Calculated properties

Within GGA-PBE, IrRhPt2O8 (space group Pmmm, No. 47) (remark: doubtful: the cell and its end members may not have kept one structure) is found to have an energy of mixing from RhPtO4 and IrPtO4 in the Pmmm structure of -7.926 meV/atom.